Calculations on KAgSiAs2 [Cmme] with r2SCAN+rVV10 yield a Bader volume averaged over K sites of 24.2 Å³, a Bader volume averaged over Ag sites of 26.9 Å³, a Bader volume averaged over Si sites of 13.4 Å³ and a Bader volume averaged over As sites of 34.7 Å³. Calculations on K<sub>2</sub>UPu<sub>2</sub>S<sub>6</sub> [C2/m] with r2SCAN+rVV10 yield a magnetic moment of 1.1 μB per atom.